crystal  system  method  remark  result
α-cristobalite SiO2(101) with 4.9 F per nm²  ligand transfer F* + SiCl2(CH3)2 → Cl* + SiFCl(CH3)2, which hands Cl to a top Si atom (originally bonded to 3 O and 1 F), 1.63 nm² cell  transition-state theory on RPBE//r2SCAN+rVV10  r2SCAN+rVV10 missed its lab check on barriers  log10 of the rate of crossing the barrier in s⁻¹ (from the gas at 1 Torr, per free site, 150 °C) -27.9; log10 of the rate of crossing the barrier in s⁻¹ (from the gas at 1 Torr, per free site, 250 °C) -22.4; log10 of the rate of crossing the barrier in s⁻¹ (from the gas at 1 Torr, per free site, 350 °C) -18.7
Hf$_{2}$Si (amorphous)  quenched from the melt  PBEsol  not fully relaxed; a learned potential made the glass  typical distance from Si to the nearest Si 2.83 Å; typical distance from Si to the nearest Hf 2.63 Å; typical distance from Hf to the nearest Hf 2.95 Å
nonpolar orthorhombic Pbcn HfO$_{2}$ co-doped with 3.12% Gd on the cation sublattice and 1.56% F on the anion sublattice  zero stress, one Hf$_{31}$GdO$_{63}$F special quasirandom structure (SQS)  r2SCAN+rVV10  -  effective coordination number of F 2.8; mean bond length of F 2.228 Å
gaseous AlH3(AsH3)  name: (arsine)trihydridoaluminium  ωB97M-V without VV10//ωB97X-D3(BJ)  not checked against measurements  mean static electronic polarizability 10.2 Å³
non-crystalline AlN  reaction Al-N + H2O → Al-OH + H-N of one molecule with one Al-N bond, at one 1.86 Å bond picked for a low transition state, with the attacked Al bonded to 4 N, and the leaving N to 4 Al at angles of 86°, 107° and 162° to the bond, in the product  r2SCAN+rVV10  a learned potential made the glass; other bonds change too; the molecule falls apart with no barrier; the attacked bond doesn't fully break  Bader charge of the attacked Al 2.43 e; Bader charge of the leaving N -2.16 e; Bader charge of the molecule's O -1.51 e; Bader charge of the transferred H 0.44 e
free-standing cubic (P$\bar{4}$3m) HfO$_{2}$(111) slab with 5 cation layers  at -4.5% biaxial strain, bare, held to its symmetry  r2SCAN+rVV10  not checked against measurements; keeps its phase only while its symmetry is held  mean cation Bader charge in cation layer 1 (counted from the polarization's positive face) 2.67 e; mean cation Bader charge in cation layer 2 (counted from the polarization's positive face) 2.67 e; mean cation Bader charge in cation layer 3 (counted from the polarization's positive face) 2.67 e; mean cation Bader charge in cation layer 4 (counted from the polarization's positive face) 2.67 e; mean cation Bader charge in cation layer 5 (counted from the polarization's positive face) 2.67 e
clean Ru(0001)  (cyclopentadienyl)tris(dimethylamido)hafnium adsorbed on a full inhibitor layer of C6H6 (bound by C6H6 → C6H6*; 2.5 per nm²), less one molecule per cell,, 1.57 nm² periodic slab model  transition-state theory on optB88-vdW//r2SCAN+rVV10  not checked against measurements; with estimated vibrations  Arrhenius activation energy of molecular desorption (250 °C) 1.53 eV; log10 of the rate constant of molecular desorption in s⁻¹ (150 °C) 5.6; log10 of the rate constant of molecular desorption in s⁻¹ (250 °C) 9.1; log10 of the rate constant of molecular desorption in s⁻¹ (350 °C) 11.5
amorphous mixed oxide of indium, gallium and zinc in the atomic proportions 5:1:6  O atom (bonded to 2 In and 2 Zn at 1.96 to 2.21 Å), defect-free, melt-quenched sample 1  HSE06 on r2SCAN geometries  such values missed their lab check; a learned potential made the glass  quadrupole coupling C_Q of ¹⁷O -1.94 MHz
antiparallel bilayer of PtSe2 on SnS2 in AbC CbA stacking  stacking order: bottom → top, anions: uppercase, in-plane lattices: strained to match  HSE06-D3(BJ) on r2SCAN+rVV10 geometries  not checked against measurements  electrostatic potential step (vacuum above minus below) -40.7 mV
amorphous In-Ga-Zn oxide (In:Ga:Zn = 2:1:1)  Ga atom (bonded to 5 O at 1.85 to 2.02 Å), defect-free, quenched sample 2  r2SCAN  such values missed their lab check; a learned potential made the glass  quadrupole coupling C_Q of ⁷¹Ga 7.6 MHz; field-gradient asymmetry η 0.49
lithium–argon neutral-atom pair in isolation  most stable electronic state found within the spin-unrestricted approach  scalar-relativistic LDA  unlike r2SCAN's  net number of unpaired spins (0.05 Å apart) 1; net number of unpaired spins (0.125 Å apart) 1
the reaction CH3CHC* → CH2CHC* + H* on Si-terminated ZrSi2(021) (axes c < a < b)  -  rev-vdW-DF2  this method missed its lab check  activation barrier from the adsorbed reactant 1.03 eV
the aqueous cleavage of the Si-O bond of Si(OH)3-OSiH3 (a cluster model of SiO2) by H3PO4  3 further explicit waters, etchant at 1 mol/L, an alternative to the lowest path found, associative path  ωB97M-V/C-PCM//B3LYP-D4  this method missed its lab check  Gibbs energy barrier at 25 °C (largest rise from the reactants or any minimum reached first) 90.7 kJ/mol
Me2NNH2 adsorbed on bare Cu(111)  coverage 1.14 per nm², intact  r2SCAN+rVV10  this method missed its lab check  adsorption energy (negative if bound) -1.15 eV
gas-phase reaction GeCl3(NSi2H6) → GeCl3 + NSi2H6  NSi2H6: disilylamido  ωB97M-V//PBE0-D3(BJ)  not checked against measurements  bond dissociation enthalpy at 298 K 372.0 kJ/mol; Gibbs energy of reaction at 298 K and 1 bar 312 kJ/mol; Gibbs energy of reaction at 500 K and 1 bar 271 kJ/mol; Gibbs energy of reaction at 700 K and 1 bar 231 kJ/mol
the reaction CH3NC(CH3)N* → CH3NC(CH2)N* + H* on Al-terminated RuAl(100)  -  harmonic transition-state theory on r2SCAN+rVV10//rev-vdW-DF2  the same calculation in rev-vdW-DF2 missed its lab check on barriers  log10 of the backward rate constant in s⁻¹ (300 °C, per site at unit coverages) 2.6